Simulation summary

* LaCo2Ga5 (Immm), (010) surface, 6.8 Å film: r2SCAN surface energy per unit area 1.33 J m-2
* alpha-copper(I) gallium oxide (10-10) surface, 5.1 Å film: HISS+SOC (remark: doubtful: it includes the strain energy of another functional's geometry) surface energy per unit area 1.42 J m-2
* Mg2La3In4 (C2/m), (110) surface, 9.0 Å film: LDA (remark: doubtful: it includes the strain energy of another functional's geometry) surface energy per unit area 0.93 J m-2
* trigonal ZrY$_{2}$N$_{3}$ (10-10) surface (P-3m1, no. 164), 11.6 Å film: PBEsol surface energy per unit area 2.47 J m-2
* VNiGe (P21/m), (010) surface, 12.1 Å film: LDA (remark: doubtful: it includes the strain energy of another functional's geometry) surface energy per unit area 2.43 J m-2
* tetragonal Al$_{4}$CuNiRu$_{2}$ (100) surface (I4mm, no. 107), 8.0 Å film: r2SCAN surface energy per unit area 2.09 J m-2
* BaRu2O6 (Pbam), (100) surface, 12.0 Å film: r2SCAN+D3(BJ)-ATM surface energy per unit area 0.99 J m-2
* tetragonal NiCo$_{2}$Fe$_{2}$ (110) surface (I4mm, no. 107), 3.5 Å film: r2SCAN surface energy per unit area 2.38 J m-2
* cubic CoMnCrSi (110) surface (F-43m, no. 216), 7.9 Å film: PBEsol (remark: doubtful) surface energy per unit area 2.73 J m-2
* NaRhS2 (P-3m1), (11-20) surface, 7.2 Å film: MACE-MPA-0 (machine-learned potential) surface energy per unit area 0.80 J m-2
* tetragonal Cu$_{5}$Ag$_{2}$ (001) surface (I4/mmm, no. 139), 11.9 Å film: MEAM (force field) surface energy per unit area 0.99 J m-2
* orthorhombic PbSbO$_{2}$I (100) surface (Cmcm, no. 63), 8.6 Å film: HISS (remark: doubtful: it includes the strain energy of another functional's geometry) surface energy per unit area 0.40 J m-2
* tetragonal Fe$_{4}$YSi$_{2}$ (100) surface (P4$_{2}$/mnm, no. 136), 7.0 Å film: HISS (remark: doubtful: it includes the strain energy of another functional's geometry) surface energy per unit area 2.03 J m-2
* NiAs-type palladium monotelluride (11-20) surface, 12.5 Å film: HSE12s (remark: doubtful: it includes the strain energy of another functional's geometry) surface energy per unit area 0.44 J m-2
* monoclinic Zn$_{7}$Mg$_{2}$Sr$_{3}$ (100) surface (C2/m, no. 12), 9.3 Å film: HSE06 (remark: doubtful: it includes the strain energy of another functional's geometry) surface energy per unit area 0.66 J m-2
* Co3Ni (Pm-3m), (111) surface, 8.0 Å film: CHGNet 0.3.0 (machine-learned potential) surface energy per unit area 1.43 J m-2
* trigonal ScLuLa$_{2}$O$_{6}$ (11-20) surface (P3m1, no. 156), 3.7 Å film: HSE06 surface energy per unit area 0.62 J m-2
* monoclinic FeRuP$_{4}$ (110) surface (P2/m, no. 10), 9.7 Å film: N12 (remark: doubtful: it includes the strain energy of another functional's geometry) surface energy per unit area 1.63 J m-2
* Hf2N2O (P21/m), (010) surface, 3.4 Å film: PBEsol surface energy per unit area 1.43 J m-2
* Po (Pm-3m), (311) surface, 8.0 Å film: HSE12 (remark: doubtful: it includes the strain energy of another functional's geometry) surface energy per unit area 0.17 J m-2
* Ti5Zn4Al (P4/mmm), (110) surface, 4.0 Å film: PBEsol surface energy per unit area 1.81 J m-2
* tetragonal AlMg$_{3}$Sr$_{4}$ (110) surface (P4/mmm, no. 123), 14.3 Å film: vdW-DF3-opt2 (remark: doubtful: it includes the strain energy of another functional's geometry) surface energy per unit area 0.60 J m-2
* Ta6Mo5Co (Immm), (001) surface, 13.5 Å film: optPBE-vdW (remark: doubtful: it includes the strain energy of another functional's geometry) surface energy per unit area 2.88 J m-2
* Rh4Pt (I4/m), (001) surface, 7.6 Å film: HSE06 (remark: doubtful: it includes the strain energy of another functional's geometry) surface energy per unit area 2.62 J m-2
* rhombohedral ZnGdPO (11-20) surface (R-3m, no. 166), 7.8 Å film: MACE-MPA-0 (machine-learned potential) surface energy per unit area 1.01 J m-2
* orthorhombic Ga$_{8}$Cu$_{3}$Pd$_{2}$ (010) surface (Cmmm, no. 65), 12.3 Å film: r2SCAN+SOC (remark: doubtful: it includes the strain energy of another functional's geometry) surface energy per unit area 1.15 J m-2
* cubic plutonium antimonide (PuSb) (Fm-3m, no. 225), (001) facet, 12.3 Å film: PBEsol surface energy per unit area 0.74 J m-2
* tetragonal WSi$_{2}$C$_{3}$ (100) surface (I-4m2, no. 119), 6.2 Å film: PBEsol surface energy per unit area 2.04 J m-2
* rhombohedral Ni$_{7}$Ta$_{6}$ (10-11) surface (R-3m, no. 166), 12.3 Å film: PBEsol surface energy per unit area 3.04 J m-2
* monoclinic MnMgF$_{4}$ (001) surface (C2/c, no. 15), 3.6 Å film: HISS (remark: doubtful: it includes the strain energy of another functional's geometry) surface energy per unit area 0.51 J m-2
* CaSc4Ni5 (P4/mmm), (110) surface, 9.0 Å film: HSE06 (remark: doubtful: it includes the strain energy of another functional's geometry) surface energy per unit area 1.20 J m-2
* cubic AgNiMg$_{2}$ (110) surface (Fm-3m, no. 225), 4.5 Å film: EAM (force field) surface energy per unit area 0.51 J m-2